Relaxed structures from a DFT study of Al substituting for Ru at the coincidence interface of RuAl(110) with Si-terminated 3C-SiC(111)

They can include metastable forms and reference structures, such as a clean host or a free molecule. Learned potentials proposed many of the starting structures, and made any amorphous part.

A slab (Al79C80Ru77Si80, net moment 10 μB), relaxed in r2SCAN with the first 66 atoms held:
316
Lattice="-8.9482 8.4365 0 -5.9655 -12.6547 0 0 0 33.66" pbc="T T F"
Si -3.815 -3.89 14.043
Si -0.074 -0.059 14.044
Si -10.504 2.497 14.022
Si -5.266 -9.76 14.102
Si -7.515 -7.658 14.121
Si -4.512 -6.818 14.068
Si -9.772 -5.571 14.098
Si -6.78 -4.674 14.054
Si -11.979 -3.455 14.092
Si -9.026 -2.583 14.074
Si -6.049 -1.75 14.074
Si -3.044 -0.958 14.117
Si -11.249 -0.465 14.066
Si -8.294 0.38 14.081
Si -5.274 1.254 14.079
Si -2.323 2.077 14.072
Si -7.533 3.328 14.097
Si -4.564 4.195 14.066
Si -9.776 5.386 14.07
Si -6.815 6.277 14.053
C -4.012 -8.504 14.644
C -8.513 -4.281 14.636
C -10.742 -2.168 14.622
C -6.299 4.602 14.642
C -7.003 -9.369 14.675
C -9.242 -7.257 14.709
C -3.278 -5.556 14.661
C -11.516 -5.171 14.701
C -5.529 -3.414 14.696
C -2.553 -2.675 14.686
C -7.768 -1.312 14.749
C -4.812 -0.457 14.726
C -10.011 0.809 14.672
C -7.011 1.589 14.706
C -4.04 2.533 14.726
C -9.258 3.713 14.658
C -8.579 6.693 14.696
C -6.235 -6.356 14.803
C -13.73 -3.068 14.751
C -1.851 0.372 14.762
Ru -6.372 -0.106 16.366
Ru -6.388 -4.475 16.504
Ru -9.369 -4.341 16.546
Ru -3.488 -0.151 16.487
Ru -0.463 -0.214 16.475
Ru -9.481 -8.559 16.567
Ru -6.478 -8.618 16.611
Ru -12.351 -4.352 16.628
Ru -3.326 -4.41 16.563
Ru -9.439 -0.077 16.608
Al -11.008 1.851 16.601
Al -7.975 -6.51 16.725
Al -10.937 -6.439 16.668
Al -4.968 -2.362 16.663
Al -13.923 -2.303 16.742
Al -2.024 -2.256 16.685
Al -10.909 -2.214 16.676
Al -7.884 -2.237 16.699
Ru -12.575 -0.149 16.739
Al -7.847 1.945 16.654
Al -4.851 2.02 16.721
Ru -6.439 4.141 16.685
Al -7.944 6.161 16.658
Al -7.885 -10.7 16.758
Al -4.991 -6.472 16.762
Ru -9.382 3.953 16.754
Al -9.292 3.771 4.816
Si -5.329 -9.726 6.525
Si -7.567 -7.614 6.529
Si -4.584 -6.772 6.522
Si -9.806 -5.502 6.535
Si -6.818 -4.665 6.532
Si -3.828 -3.814 6.514
Si -12.039 -3.397 6.53
Si -9.052 -2.554 6.531
Si -6.067 -1.707 6.525
Si -3.087 -0.866 6.527
Si -11.29 -0.446 6.528
Si -0.109 -0.027 6.532
Si -8.307 0.402 6.519
Si -5.323 1.246 6.529
Si -2.343 2.084 6.533
Si -10.532 2.518 6.503
Si -7.58 3.357 6.51
Si -4.582 4.196 6.531
Si -9.796 5.447 6.512
Si -6.826 6.307 6.529
C -7.06 -9.307 7.134
C -4.077 -8.467 7.127
C -9.299 -7.197 7.138
C -6.315 -6.359 7.136
C -3.327 -5.513 7.109
C -11.538 -5.089 7.138
C -8.55 -4.248 7.139
C -5.564 -3.404 7.126
C -13.773 -2.982 7.13
C -2.581 -2.559 7.126
C -10.787 -2.14 7.132
C -7.801 -1.292 7.13
C -4.82 -0.448 7.133
C -1.84 0.393 7.141
C -10.041 0.817 7.119
C -7.058 1.663 7.122
C -4.073 2.504 7.142
C -6.318 4.611 7.123
C -8.556 6.717 7.136
C -9.298 3.767 7.222
Si -7.053 -9.312 9.038
Si -4.07 -8.474 9.031
Si -9.293 -7.203 9.041
Si -6.308 -6.366 9.039
Si -3.322 -5.52 9.015
Si -11.532 -5.094 9.04
Si -8.544 -4.253 9.042
Si -5.558 -3.41 9.028
Si -13.767 -2.986 9.035
Si -2.579 -2.568 9.029
Si -10.78 -2.144 9.038
Si -7.794 -1.297 9.034
Si -4.815 -0.453 9.038
Si -1.835 0.388 9.043
Si -10.033 0.81 9.024
Si -7.053 1.657 9.027
Si -4.068 2.5 9.045
Si -6.313 4.605 9.029
Si -8.55 6.708 9.038
Si -9.291 3.758 9.061
C -5.056 -5.106 9.64
C -9.527 -0.885 9.644
C -11.77 1.224 9.639
C -6.552 -11.006 9.657
C -8.781 -8.894 9.666
C -5.801 -8.06 9.662
C -11.03 -6.787 9.654
C -8.042 -5.948 9.664
C -13.27 -4.68 9.653
C -2.083 -4.26 9.654
C -10.277 -3.838 9.666
C -7.289 -2.992 9.654
C -4.312 -2.146 9.655
C -12.514 -1.732 9.652
C -1.337 -1.307 9.663
C -6.545 -0.035 9.658
C -3.565 0.802 9.668
C -8.783 2.06 9.659
C -5.803 2.914 9.651
C -8.04 5.018 9.667
Si -5.049 -5.113 11.533
Si -13.262 -4.682 11.546
Si -2.079 -4.268 11.539
Si -9.524 -0.886 11.542
Si -11.763 1.211 11.534
Si -8.775 2.053 11.548
Si -5.798 2.917 11.548
Si -6.544 -11.004 11.552
Si -8.779 -8.89 11.567
Si -5.79 -8.068 11.566
Si -11.029 -6.793 11.551
Si -8.034 -5.955 11.563
Si -10.273 -3.842 11.568
Si -7.286 -2.996 11.55
Si -4.311 -2.156 11.552
Si -12.502 -1.737 11.554
Si -1.334 -1.32 11.559
Si -6.544 -0.033 11.559
Si -3.561 0.801 11.566
Si -8.04 5.006 11.556
C -10.515 2.471 12.141
C -5.283 -9.77 12.182
C -7.514 -7.635 12.201
C -4.548 -6.799 12.168
C -9.773 -5.543 12.187
C -6.776 -4.696 12.163
C -3.813 -3.849 12.153
C -12.014 -3.436 12.179
C -9.008 -2.577 12.171
C -6.039 -1.73 12.179
C -3.069 -0.898 12.205
C -11.252 -0.473 12.15
C -0.093 -0.045 12.167
C -8.275 0.364 12.176
C -5.287 1.23 12.182
C -2.312 2.06 12.181
C -7.527 3.308 12.178
C -4.55 4.178 12.161
C -9.776 5.424 12.167
C -6.807 6.281 12.164
Ru -6.447 -10.723 18.744
Al -7.959 -8.584 18.705
Ru -12.399 -6.479 18.739
Ru -3.458 -6.512 18.738
Ru -9.442 -6.444 18.729
Al -13.893 -4.378 18.744
Al -7.914 -4.36 18.678
Al -4.935 -4.379 18.676
Ru -9.408 -2.263 18.697
Ru -6.423 -2.257 18.672
Ru -12.409 -2.235 18.724
Ru -3.475 -2.238 18.696
Al -10.87 -0.157 18.747
Al -4.965 -0.155 18.697
Al -1.941 -0.174 18.729
Al -7.912 -0.148 18.704
Ru -3.438 1.926 18.743
Ru -9.437 1.999 18.666
Ru -6.419 1.953 18.694
Ru -9.421 6.146 18.677
Al -5.02 -8.596 18.827
Ru -6.463 -6.478 18.765
Al -10.942 -4.347 18.761
Al -10.987 4.076 18.791
Al -7.885 4.071 18.833
Al -4.901 4.068 18.75
Ru -9.411 -8.589 20.843
Al -7.949 -6.469 20.848
Ru -9.417 -4.359 20.836
Ru -6.438 -4.362 20.809
Ru -3.487 -4.371 20.838
Al -13.896 -2.262 20.849
Al -10.908 -2.255 20.833
Al -7.922 -2.253 20.815
Al -4.96 -2.253 20.821
Al -1.971 -2.268 20.815
Ru -3.459 -0.161 20.832
Ru -0.47 -0.168 20.837
Ru -9.41 -0.141 20.823
Ru -6.441 -0.146 20.817
Al -10.908 1.96 20.832
Al -7.933 1.964 20.817
Al -4.949 1.954 20.842
Al -7.922 6.165 20.841
Al -7.929 -10.717 20.857
Ru -6.474 -8.596 20.867
Al -10.921 -6.474 20.856
Al -4.95 -6.489 20.852
Ru -12.411 -4.372 20.854
Ru -12.399 -0.152 20.859
Ru -9.431 4.066 20.851
Ru -6.417 4.061 20.861
Al -4.953 -8.592 22.948
Al -7.924 -4.368 22.937
Al -4.962 -4.374 22.943
Ru -9.419 -2.259 22.948
Ru -6.441 -2.259 22.948
Ru -3.465 -2.265 22.94
Al -10.904 -0.151 22.942
Al -4.952 -0.151 22.935
Al -1.971 -0.154 22.941
Al -7.93 -0.149 22.936
Al -10.924 4.062 22.941
Ru -9.432 6.17 22.94
Ru -6.436 -10.705 22.959
Al -7.939 -8.594 22.968
Ru -12.406 -6.479 22.991
Ru -9.421 -6.477 22.953
Ru -6.442 -6.481 22.953
Ru -3.457 -6.481 22.958
Al -13.894 -4.379 22.962
Al -10.913 -4.373 22.956
Ru -12.401 -2.26 22.956
Ru -9.42 1.958 22.951
Ru -6.443 1.953 22.952
Ru -3.463 1.954 22.953
Al -7.924 4.07 22.954
Al -4.948 4.071 22.966
Ru -9.424 -8.584 25.047
Ru -6.44 -8.59 25.048
Al -7.927 -6.477 25.049
Ru -9.415 -4.37 25.037
Ru -6.437 -4.368 25.038
Ru -3.463 -4.373 25.034
Al -1.976 -2.265 25.037
Ru -12.409 -0.154 25.035
Ru -9.421 -0.154 25.042
Ru -6.436 -0.151 25.031
Ru -3.461 -0.155 25.037
Ru -0.481 -0.16 25.037
Ru -9.429 4.066 25.036
Al -7.934 -10.698 25.056
Al -10.895 -6.477 25.059
Al -4.956 -6.481 25.062
Ru -12.403 -4.376 25.102
Al -13.909 -2.26 25.062
Al -10.9 -2.257 25.064
Al -7.926 -2.259 25.06
Al -4.947 -2.262 25.056
Al -10.916 1.953 25.06
Al -7.94 1.952 25.062
Al -4.94 1.954 25.058
Ru -6.444 4.075 25.104
Al -7.956 6.174 25.05
Al -7.93 -8.6 27.129
Al -4.952 -8.592 27.128
Ru -9.389 -6.47 27.132
Al -4.948 -4.372 27.121
Al -13.962 -4.337 27.112
Al -10.844 -4.313 27.115
Al -7.917 -4.335 27.123
Ru -12.415 -2.285 27.146
Ru -3.445 -2.264 27.147
Al -10.936 -0.168 27.128
Al -4.945 -0.151 27.122
Al -7.907 -0.143 27.127
Al -1.972 -0.139 27.12
Ru -6.432 1.974 27.144
Al -10.93 4.028 27.117
Al -8.004 4.007 27.113
Al -4.891 4.033 27.117
Ru -9.464 6.167 27.123
Ru -6.454 -10.685 27.162
Ru -6.452 -6.476 27.156
Ru -3.474 -6.492 27.153
Ru -6.421 -2.253 27.155
Ru -9.399 -2.23 27.161
Ru -9.444 1.923 27.156
Ru -3.447 1.946 27.161

A slab (Al79C80Ru77Si80, net moment 17.6 μB), relaxed in r2SCAN with the first 66 atoms held:
316
Lattice="-8.9482 8.4365 0 -5.9655 -12.6547 0 0 0 33.66" pbc="T T F"
Si -3.815 -3.89 14.043
Si -0.074 -0.059 14.044
Si -10.504 2.497 14.022
Si -5.266 -9.76 14.102
Si -7.515 -7.658 14.121
Si -4.512 -6.818 14.068
Si -9.772 -5.571 14.098
Si -6.78 -4.674 14.054
Si -11.979 -3.455 14.092
Si -9.026 -2.583 14.074
Si -6.049 -1.75 14.074
Si -3.044 -0.958 14.117
Si -11.249 -0.465 14.066
Si -8.294 0.38 14.081
Si -5.274 1.254 14.079
Si -2.323 2.077 14.072
Si -7.533 3.328 14.097
Si -4.564 4.195 14.066
Si -9.776 5.386 14.07
Si -6.815 6.277 14.053
C -4.012 -8.504 14.644
C -8.513 -4.281 14.636
C -10.742 -2.168 14.622
C -6.299 4.602 14.642
C -7.003 -9.369 14.675
C -9.242 -7.257 14.709
C -3.278 -5.556 14.661
C -11.516 -5.171 14.701
C -5.529 -3.414 14.696
C -2.553 -2.675 14.686
C -7.768 -1.312 14.749
C -4.812 -0.457 14.726
C -10.011 0.809 14.672
C -7.011 1.589 14.706
C -4.04 2.533 14.726
C -9.258 3.713 14.658
C -8.579 6.693 14.696
C -6.235 -6.356 14.803
C -13.73 -3.068 14.751
C -1.851 0.372 14.762
Ru -6.372 -0.106 16.366
Ru -6.388 -4.475 16.504
Ru -9.369 -4.341 16.546
Ru -3.488 -0.151 16.487
Ru -0.463 -0.214 16.475
Ru -9.481 -8.559 16.567
Ru -6.478 -8.618 16.611
Ru -12.351 -4.352 16.628
Ru -3.326 -4.41 16.563
Ru -9.439 -0.077 16.608
Al -11.008 1.851 16.601
Al -7.975 -6.51 16.725
Al -10.937 -6.439 16.668
Al -4.968 -2.362 16.663
Al -13.923 -2.303 16.742
Al -2.024 -2.256 16.685
Al -10.909 -2.214 16.676
Al -7.884 -2.237 16.699
Ru -12.575 -0.149 16.739
Al -7.847 1.945 16.654
Al -4.851 2.02 16.721
Ru -6.439 4.141 16.685
Al -7.944 6.161 16.658
Al -7.885 -10.7 16.758
Al -4.991 -6.472 16.762
Ru -9.382 3.953 16.754
Al -9.291 3.769 4.816
Si -5.329 -9.725 6.525
Si -7.566 -7.616 6.529
Si -4.582 -6.773 6.521
Si -9.801 -5.506 6.535
Si -6.817 -4.664 6.532
Si -3.831 -3.818 6.514
Si -12.038 -3.398 6.527
Si -9.051 -2.555 6.531
Si -6.068 -1.708 6.526
Si -3.088 -0.866 6.525
Si -11.29 -0.445 6.526
Si -0.108 -0.027 6.529
Si -8.307 0.401 6.519
Si -5.324 1.246 6.528
Si -2.344 2.086 6.532
Si -10.532 2.517 6.504
Si -7.58 3.355 6.511
Si -4.581 4.195 6.531
Si -9.795 5.446 6.511
Si -6.822 6.304 6.527
C -7.06 -9.308 7.137
C -4.077 -8.468 7.128
C -9.298 -7.2 7.14
C -6.314 -6.359 7.134
C -3.326 -5.515 7.111
C -11.536 -5.09 7.136
C -8.55 -4.248 7.142
C -5.564 -3.403 7.129
C -13.772 -2.983 7.129
C -2.582 -2.56 7.123
C -10.786 -2.14 7.131
C -7.801 -1.293 7.131
C -4.82 -0.448 7.134
C -1.84 0.393 7.139
C -10.041 0.816 7.119
C -7.058 1.662 7.123
C -4.074 2.503 7.142
C -6.318 4.609 7.124
C -8.555 6.717 7.133
C -9.298 3.766 7.222
Si -7.053 -9.313 9.04
Si -4.07 -8.475 9.033
Si -9.293 -7.204 9.043
Si -6.308 -6.366 9.038
Si -3.322 -5.52 9.016
Si -11.531 -5.094 9.039
Si -8.544 -4.253 9.045
Si -5.558 -3.409 9.031
Si -13.767 -2.986 9.034
Si -2.579 -2.569 9.027
Si -10.78 -2.144 9.037
Si -7.794 -1.297 9.035
Si -4.815 -0.453 9.038
Si -1.835 0.387 9.041
Si -10.034 0.81 9.024
Si -7.053 1.656 9.028
Si -4.068 2.499 9.046
Si -6.313 4.605 9.03
Si -8.55 6.708 9.036
Si -9.291 3.758 9.061
C -5.056 -5.106 9.641
C -9.527 -0.885 9.645
C -11.771 1.223 9.639
C -6.551 -11.007 9.656
C -8.781 -8.895 9.667
C -5.802 -8.059 9.662
C -11.03 -6.787 9.654
C -8.042 -5.948 9.664
C -13.269 -4.68 9.652
C -2.083 -4.26 9.654
C -10.278 -3.838 9.666
C -7.289 -2.992 9.655
C -4.311 -2.146 9.654
C -12.514 -1.733 9.652
C -1.336 -1.308 9.661
C -6.545 -0.035 9.658
C -3.565 0.802 9.667
C -8.783 2.06 9.659
C -5.803 2.914 9.652
C -8.041 5.018 9.666
Si -5.049 -5.113 11.534
Si -13.262 -4.683 11.545
Si -2.079 -4.267 11.539
Si -9.524 -0.886 11.542
Si -11.763 1.211 11.535
Si -8.775 2.053 11.548
Si -5.798 2.917 11.548
Si -6.544 -11.004 11.552
Si -8.779 -8.89 11.568
Si -5.79 -8.068 11.566
Si -11.029 -6.793 11.551
Si -8.034 -5.955 11.563
Si -10.273 -3.842 11.568
Si -7.286 -2.995 11.551
Si -4.31 -2.156 11.552
Si -12.502 -1.737 11.554
Si -1.333 -1.32 11.558
Si -6.544 -0.034 11.559
Si -3.561 0.801 11.565
Si -8.04 5.006 11.556
C -10.515 2.471 12.141
C -5.283 -9.77 12.182
C -7.514 -7.635 12.201
C -4.548 -6.799 12.168
C -9.773 -5.543 12.187
C -6.776 -4.696 12.163
C -3.813 -3.849 12.153
C -12.014 -3.436 12.179
C -9.008 -2.577 12.171
C -6.039 -1.73 12.179
C -3.068 -0.898 12.204
C -11.252 -0.473 12.15
C -0.093 -0.045 12.166
C -8.275 0.364 12.176
C -5.287 1.23 12.182
C -2.312 2.06 12.181
C -7.527 3.308 12.178
C -4.55 4.178 12.161
C -9.776 5.424 12.167
C -6.807 6.281 12.164
Ru -6.447 -10.723 18.744
Al -7.959 -8.584 18.705
Ru -12.399 -6.479 18.739
Ru -3.458 -6.512 18.738
Ru -9.442 -6.444 18.729
Al -13.893 -4.378 18.744
Al -7.914 -4.36 18.678
Al -4.935 -4.38 18.676
Ru -9.408 -2.263 18.697
Ru -6.423 -2.257 18.672
Ru -12.409 -2.235 18.724
Ru -3.475 -2.238 18.696
Al -10.871 -0.157 18.747
Al -4.965 -0.155 18.697
Al -1.941 -0.174 18.729
Al -7.912 -0.148 18.704
Ru -3.438 1.926 18.743
Ru -9.437 1.999 18.666
Ru -6.419 1.953 18.694
Ru -9.421 6.147 18.677
Al -5.02 -8.596 18.826
Ru -6.463 -6.478 18.765
Al -10.942 -4.347 18.761
Al -10.987 4.076 18.791
Al -7.885 4.071 18.832
Al -4.901 4.068 18.75
Ru -9.411 -8.588 20.843
Al -7.949 -6.469 20.848
Ru -9.417 -4.359 20.836
Ru -6.438 -4.362 20.809
Ru -3.486 -4.371 20.838
Al -13.896 -2.262 20.849
Al -10.908 -2.255 20.833
Al -7.922 -2.253 20.815
Al -4.96 -2.253 20.821
Al -1.971 -2.268 20.815
Ru -3.459 -0.161 20.832
Ru -0.47 -0.168 20.837
Ru -9.41 -0.141 20.823
Ru -6.441 -0.146 20.817
Al -10.908 1.96 20.831
Al -7.933 1.964 20.817
Al -4.949 1.954 20.842
Al -7.921 6.165 20.841
Al -7.929 -10.717 20.857
Ru -6.474 -8.596 20.867
Al -10.921 -6.474 20.856
Al -4.95 -6.489 20.852
Ru -12.411 -4.371 20.854
Ru -12.399 -0.152 20.859
Ru -9.431 4.066 20.851
Ru -6.417 4.061 20.861
Al -4.953 -8.592 22.948
Al -7.924 -4.367 22.937
Al -4.962 -4.373 22.943
Ru -9.419 -2.258 22.948
Ru -6.441 -2.258 22.948
Ru -3.465 -2.265 22.94
Al -10.904 -0.151 22.942
Al -4.952 -0.151 22.935
Al -1.971 -0.154 22.941
Al -7.93 -0.149 22.936
Al -10.924 4.062 22.941
Ru -9.432 6.17 22.94
Ru -6.436 -10.704 22.959
Al -7.939 -8.594 22.968
Ru -12.406 -6.479 22.991
Ru -9.421 -6.476 22.953
Ru -6.442 -6.481 22.953
Ru -3.457 -6.481 22.958
Al -13.894 -4.379 22.962
Al -10.913 -4.373 22.956
Ru -12.401 -2.26 22.956
Ru -9.42 1.958 22.951
Ru -6.443 1.954 22.952
Ru -3.463 1.955 22.953
Al -7.924 4.07 22.953
Al -4.948 4.071 22.966
Ru -9.424 -8.583 25.047
Ru -6.44 -8.59 25.048
Al -7.927 -6.477 25.049
Ru -9.415 -4.37 25.037
Ru -6.437 -4.368 25.038
Ru -3.463 -4.373 25.034
Al -1.975 -2.265 25.036
Ru -12.409 -0.154 25.035
Ru -9.421 -0.153 25.042
Ru -6.436 -0.151 25.031
Ru -3.461 -0.154 25.037
Ru -0.481 -0.159 25.037
Ru -9.429 4.066 25.036
Al -7.956 6.174 25.05
Al -7.934 -10.698 25.056
Al -10.895 -6.476 25.058
Al -4.956 -6.481 25.062
Ru -12.403 -4.376 25.102
Al -13.909 -2.26 25.063
Al -10.9 -2.256 25.064
Al -7.926 -2.258 25.06
Al -4.947 -2.262 25.056
Al -10.916 1.953 25.06
Al -7.94 1.952 25.061
Al -4.94 1.955 25.058
Ru -6.444 4.075 25.104
Al -7.93 -8.599 27.129
Al -4.952 -8.592 27.127
Ru -9.389 -6.47 27.132
Al -4.947 -4.372 27.12
Al -13.962 -4.336 27.112
Al -10.844 -4.313 27.115
Al -7.917 -4.335 27.123
Ru -12.415 -2.284 27.145
Ru -3.445 -2.264 27.147
Al -10.936 -0.167 27.128
Al -4.945 -0.15 27.122
Al -7.907 -0.142 27.127
Al -1.972 -0.138 27.12
Ru -6.432 1.974 27.144
Al -10.93 4.029 27.117
Al -8.004 4.008 27.113
Al -4.891 4.033 27.117
Ru -9.464 6.168 27.123
Ru -6.454 -10.685 27.162
Ru -6.452 -6.475 27.156
Ru -3.474 -6.492 27.153
Ru -6.421 -2.253 27.154
Ru -9.399 -2.23 27.161
Ru -9.444 1.923 27.156
Ru -3.447 1.946 27.161
